aqueous cleavage of the Hf-O bond of Hf(OH)3-OAl(OH)2(H2O) (a cluster model of doped or mixed HfO2) by HF2⁻, 3 additional explicit water molecules, 1 M etchant, pathway in which the metal first binds the incoming group / ωB97M-V/C-PCM//B3LYP-D4 (remark: this method missed its lab check; the metal has fewer neighbors than in many solids, so may react far more easily than its film; the metal may hold too few waters; ωB97M-V's barriers on metals are below measured ones; forms with a further bridge, which can be much lower, were left out) / Gibbs free energy barrier at 25 °C (largest rise from the reactants or any preceding minimum) 72.4 kJ mol⁻¹ / decadic logarithm of the Eyring–Polanyi rate per bond in s⁻¹ at 25 °C with etchant at 1 mol dm⁻³ 0.1
m-HfO2 (space group P21/c) with substitutional Sc at 12.5% of cation sites and F at 6.25% of anion sites, no applied stress, one SQS realization with cell contents Hf28Sc4O60F4 / DFT (LDA) (remark: not checked against measurements) / calculated band gap (counting any defect levels) 4.03 eV
melt-quenched amorphous InGaZnO4 (quench rate 270 K/ps), Ga atom (with a share of the trapped electrons; neighbours O at 1.88, 1.88 and 1.93 Å; nearest metal In at 2.64 Å; 2.56 Å from the defect) at interstitial H (charge -1; as a hydroxyl; nearest metals Zn at 2.4 Å, Zn at 2.4 Å, In at 2.5 Å, Ga at 2.6 Å and In at 2.6 Å) / LAK ΔSCF on r2SCAN geometries (remark: not checked against measurements; a learned potential made the glass; metals trap two of the electrons, and in HSE06 such forms are almost never as stable as charge +1; without the cell's charged background, about 0.2 eV higher per unit of positive charge) / Ga 2p core-level shift (CLS) from the mean Ga binding energy in the pristine film -0.40 eV
Cu2O(100) with a bridging OH density of 5.6 nm⁻², as a model of the native oxide on Cu, reaction WF6 → WF5* + F* (with one of the surface's OH pulled off it and onto the W in the product's settled form, so that the unit has no bond to the surface), cell footprint 1.43 nm², gas pressure set to 10 Pa / transition-state theory on optB88-vdW//r2SCAN+rVV10 (remark: r2SCAN+rVV10 missed its lab check on sticking probabilities; a lower path may exist; a product has no bond to the surface, and might desorb; the product can fall back, so it assumes a further step that takes 1 s; with estimated vibrations) / log10 of the site-normalised net rate (s⁻¹) at 150 °C, parallel reactions not considered -5.1 / log10 of the site-normalised net rate (s⁻¹) at 250 °C, parallel reactions not considered -6.6 / log10 of the site-normalised net rate (s⁻¹) at 350 °C, parallel reactions not considered -7.7 / log10 of the site-normalised net rate (s⁻¹) at 450 °C, parallel reactions not considered -8.5
reversible dissociation of H3PO2(aq) to H2PO2⁻(aq) and H⁺(aq), ligand, in any protonation state: hypophosphite / ωB97M-V/C-PCM//B3LYP-D4 with no outer waters and a literature proton hydration energy (remark: the same calculation in ωB97M-V/SMD missed its lab check) / acid dissociation exponent at 25 °C 3.6
Ca-doped monoclinic Hf0.5Zr0.5O2 (P21/c) with 3.12% of cation sites doped, charge-compensating O vacancies on 1.56% of O sites and uncompensated O vacancies on a further 3.12%, no applied stress, one SQS realization with cell contents Zr16Hf15CaO61 / r2SCAN+rVV10 (remark: not checked against measurements) / pseudocubic short-axis length 5.112 Å / intermediate axis length of the pseudocubic unit cell 5.198 Å / pseudocubic long-axis length 5.292 Å
isolated slab with 5 metal-atom layers built from bulk P42/nmc HfO2 in the (101) orientation, indexed with a = 3.6 Å, b = 3.6 Å, c = 5.2 Å, 1 × (3 O → 2 N) per face per 45 Å² cell / r2SCAN+rVV10 (remark: not checked against measurements; it may have no barrier to the lower form; only metastable; the k-mesh can miss a band edge) / EA (bulk band edge, mean of both faces) 2.00 eV
loss of one H atom from adsorbed SiHN(CH3)2 to the surface, forming SiN(CH3)2* and H*, on Si-terminated TiSi2 (C54) (111) / optB88-vdW//rev-vdW-DF2 (remark: not checked against measurements) / ΔrE for separately adsorbed species 0.19 eV
wurtzite ZnO (P63mc, No. 186), vanadium substituting for Zn, charge +2, spin 1/2, about Cs symmetry, nucleus: Zn with 4 O at 1.94 to 2.10 Å, 3.28 Å from the atom with the most spin, mean of 4 alike / DFT-HSE06 (remark: the isotropic part lacks core polarization) / ⁶⁷Zn A-tensor principal value closest to zero 3.87 MHz / principal component of A(⁶⁷Zn) with the second-largest absolute value 3.98 MHz / ⁶⁷Zn principal hyperfine coupling constant (largest in magnitude) 4.87 MHz
amorphous In-Zn-O with In:Zn = 5:1, O atom (bonded to 3 In; 3.38 Å from the defect) at an O vacancy (charge 0; the missing O was bonded to 3 In; nearest metals In at 1.9 Å, In at 2.5 Å, In at 2.5 Å, In at 3.1 Å and In at 3.3 Å) / HSE06 on r2SCAN geometries (remark: such values missed their lab check; a learned potential made the glass; it may ionize in a larger cell) / ¹⁷O quadrupole coupling constant (C_Q) 8.15 MHz
amorphous In-Ga-Zn oxide (In:Ga:Zn = 4:2:3), O atom (bonded to 2 In and 1 Zn at 1.90 to 2.19 Å), defect-free, quenched sample 3 / r2SCAN with semicore states (remark: such values missed their lab check; a learned potential made the glass) / ¹⁷O quadrupole coupling constant (C_Q) 3.95 MHz
HF2⁻-induced rupture of the Si–Cl bond of SiCl2(OH)-Cl in aqueous media, 3 additional explicit water molecules, 1 M etchant, associative mechanism / ωB97M-V/SMD//B3LYP-D4 (remark: this method missed its lab check) / Gibbs free energy barrier at 25 °C (largest rise from the reactants or any preceding minimum) 30.5 kJ mol⁻¹ / decadic logarithm of the Eyring–Polanyi rate per bond in s⁻¹ at 25 °C with etchant at 1 mol dm⁻³ 7.5 / log10 of the bimolecular Eyring rate constant per bond (L mol⁻¹ s⁻¹, 25 °C, dilute limit) 7.5
interstitial N in a stack of amorphous HfO2 sandwiched between Ti3AlC(001) electrodes, defect density = 7.2×10¹³ cm⁻², located in the electrode's outer plane at interface 1 / LAK (remark: one site in one model; not checked against measurements) / formation energy at the Fermi energy of the electrode, using the N2 molecule as the chemical potential reference -2.73 eV
the reaction Ti(CH3)(NH3)Cl3* → Ti(NH3)Cl3* + CH3* on N/Ti-terminated TiN(100) / rev-vdW-DF2 (remark: this method puts whole depositions too far uphill) / ΔrE for separately adsorbed species 0.70 eV
amorphous SiO2 with a methylated surface, used as a model of SiOCH, having 2.8 Si-CH3 and 1.4 OH per square nanometer, reaction O-H* + Ru(tmm)(CO)3 → O-Ru(CO)3(tmm·H)* (Ru(tmm)(CO)3 = tricarbonyl(trimethylenemethane)ruthenium) at a full inhibitor layer of methanesulfonic acid (bound by MeSO3H + OH* → CH3SO3* + H2O; 0.7 per nm²), cell footprint 1.45 nm², gas pressure set to 10 Pa / transition-state theory on optB88-vdW//r2SCAN+rVV10 (remark: not checked against measurements; one patch of a glass that a learned potential made; the slab may have a lower form; with estimated vibrations) / log10 k_fwd (k_fwd in s⁻¹, adsorbed reactant) at 250 °C -10.1
a Si dangling bond (backed by three C) near the interface of SiO2 on the polar faces of 4H-SiC, 0.8 Å into the 4H-SiC from interface 1, the Si face, (0001), of 4H-SiC against SiO2, total charge 0, reaction: Si-H + HCl → Si-Cl + H2 / HISS + transition-state theory with a kT/h prefactor (remark: one path at one site in one model; not checked against measurements) / log10 of the ZPE-corrected forward rate constant in s⁻¹ at 125 °C -8.0 / log10 of the ZPE-corrected forward rate constant in s⁻¹ at 400 °C 0.8 / log10 k_−1 (k_−1 in s⁻¹, reverse step, ZPE-corrected) at 125 °C -5.5 / log10 k_−1 (k_−1 in s⁻¹, reverse step, ZPE-corrected) at 400 °C 2.3
a shorted capacitor of tetragonal (P4mm) KNbO3 (001) between MoO2-ended SrMoO3(001) electrodes, 17 cation planes thick, ending in KO, cubic perovskite SrMoO3 strained to fit the film, abrupt single-domain model / spin-polarized r2SCAN+rVV10 on geometries relaxed without spin (remark: the same calculation in r2SCAN+rVV10 missed its lab check; sensitive to the k-mesh; carriers spilled into the film in r2SCAN+rVV10, so barriers and fields reflect a pinned band edge, not the interface; includes any change in the interface's bonding) / n-type Schottky barrier for P away from the electrode relative to P toward it 0.51 eV
alpha-Ga2O3 (R-3c), Hf on Ga's site, charge +1, no free-carrier scattering, 1e20 defects/cm³ / PBEsol (partly with r2SCAN force constants) + T-matrix and Boltzmann transport (remark: the same calculation in r2SCAN missed its lab check on dopants that give free carriers; the defect's scattering is probably a little low) / phonon thermal conductivity normal to the c-axis at 300 K 12.7 W m-1 K-1 / c-axis lattice thermal conductivity κL at 300 K 13.2 W m-1 K-1
Si-I, B-Si pair (B_Si–Si_i), most favourable atomic arrangement for each defect charge / DFT-HSE06 / change in defect formation energy at -1.5% volumetric strain under hydrostatic deformation, charge state +1, Fermi level at the VBM -31 meV / change in defect formation energy at +1.5% volumetric strain under hydrostatic deformation, charge state +1, Fermi level at the VBM 28 meV / formation energy shift for q = +1 at EF = EV under -2% in-plane biaxial strain on (001), energetically preferred orientation 32 meV / formation energy shift for q = +1 at EF = EV under +2% in-plane biaxial strain on (001), energetically preferred orientation 205 meV / formation energy at -1% strain under [110] uniaxial stress relative to the unstrained crystal, charge state +1, energetically most favourable orientation, Fermi level at the valence band maximum 50 meV / formation energy at +1% strain under [110] uniaxial stress relative to the unstrained crystal, charge state +1, energetically most favourable orientation, Fermi level at the valence band maximum 39 meV
lithium and niobium co-doped zinc blende GaN, 8.33 at.% Li and 8.33 at.% Nb on the cation sublattice, no applied stress, one SQS realization with cell contents Ga40Li4Nb4N48 / r2SCAN+rVV10 (remark: not checked against measurements) / cell parameter a 4.522 Å
AlN (P63mc, No. 186), wurtzite-type, sheared along [-12-10] on (10-10) with the remaining stresses relaxed to zero / DFT-r2SCAN (remark: not checked against measurements) / γ_eng at τ_peak 22.8 %
Co single atom on free-standing 1L h-BN with a 5-7-7-5 Stone-Wales defect, where the adatom comes to rest from above, 2D periodic sheet model with 72 atoms / r2SCAN+rVV10 (remark: the atom heals the defect) / HOMO energy relative to the vacuum level on the atom's side -4.25 eV / LUMO level, with the atom-side vacuum level as zero -2.27 eV
aqueous Ta–N bond scission via acid hydrolysis with H3O⁺ in a TaO(OH)2-NHTaO(OH)2 cluster representing the oxidized surface of tantalum nitride, 3 additional explicit water molecules, 1 M etchant, hydrolysis / LC-ωPBE-D3(BJ)/SMD//B3LYP-D4 (remark: this method missed its lab check; includes the metal's uptake of water; the metal may hold too few waters; forms with a further bridge, which can be much lower, were left out) / free energy of the pre-reaction complex with respect to the isolated reactants at 25 °C -108.0 kJ mol⁻¹ / free energy change from the separate reactants to the Ta-N bond-breaking transition state at 25 °C -61.8 kJ mol⁻¹ / G(product complex) − G(separated reactants) at 25 °C -121.8 kJ mol⁻¹
bare Ru(0001), reaction RuO4 → RuO3* + O* at a full inhibitor layer of 1,2,4-triazole (bound by triazole → C2H3N3*; 3.8 per nm²), less one molecule per cell,, 1.57 nm² cell / rev-vdW-DF2//r2SCAN+rVV10 (remark: not checked against measurements) / energy change of reaction from isolated reactants to adsorbed products -4.71 eV